1. Zr2N2O (I4/mmm), (101)-oriented surface, 3.8 Å slab: PBEsol electron affinity 2.24 eV
2. TaPt (P4/mmm), (101)-oriented surface, 13.8 Å slab: LDA (remark: doubtful: it includes the strain energy of another functional's geometry) surface energy 2.58 J/m2
3. Ta11TiAl3C9 (Cm), middle dopant–dopant configuration: r²SCAN+SOC (remark: doubtful: it includes the strain energy of another functional's geometry) interaction energy of the pair (negative for attraction) 0.306 eV
4. PdAl4Si (I4_1/amd), (110)-oriented surface, 4.2 Å slab: r2SCAN density of states within about 0.2 eV of the Fermi level 0.391 states/eV per atom
5. BaYAgSe3 (Cmcm), (110) surface, 12.1 Å film: LDA calculated smallest direct gap 1.663 eV
6. LiCaCoH6 (F-43m), (110)-oriented surface, 9.4 Å slab: LDA calculated band gap 1.73 eV
7. ordered Mg0.75Zn0.25O (C2/c), Li_{Mg} (site 2 of 2), 1 in every 12 substituted: DD-RSH-CAM (remark: doubtful: the k-mesh, or the interpolation on it, may be too coarse) calculated widest gap near the Fermi level 5.210 eV, calculated gap between filled and empty levels 0.000 eV, net spin moment of the cell 0.500 μB, largest spin moment on one atom 0.145 μB
8. MgZr2, (10-11) surface slab, thickness ≈ 14 Å, In substituted for the outermost Mg: r2SCAN calculated band gap 0.00 eV
9. Ba2SrWO6 (C2/m), (010) surface, 12.0 Å film: WC electron affinity 1.57 eV
10. Ga2BAs2Sb (Cm): r2SCAN lattice constant a 6.814 Å, lattice constant b 11.63 Å, lattice constant c 3.894 Å
11. ordered CaMg5Al1.5Ga0.5 (C2): r2SCAN (remark: doubtful: it relaxed to a cell whose proportions differ from the given one's by over 8%) density of states within about 0.4 eV of the Fermi level 0.350 states/eV per atom, energy of mixing from CaMg5Ga2 and CaMg5Al2 in the Immm structure 7.025 meV/atom
12. NbMoSi (P-62m), (10-10)-oriented surface, 17.9 Å slab: PBEsol surface energy 2.97 J/m2
13. CaMnRhP2 (I-4m2), (100)-oriented surface, 7.9 Å slab: r2SCAN (remark: doubtful: it includes the strain energy of another functional's geometry) surface energy 1.24 J/m2
14. ZnO (zinc monoxide) (Pnma), (100)-oriented surface, 8.5 Å slab: LDA (remark: doubtful: it includes the strain energy of another functional's geometry) surface energy 0.79 J/m2
15. La2Pd6SnGe (C2/m): PET-MAD-S 1.6 (machine-learned potential) volume 20.9 Å³/atom
16. ordered LiBa0.5Sr0.5Bi (P-3m1): PET-OMat-S (machine-learned potential) (remark: without LO-TO splitting) top optical phonon 316 cm-1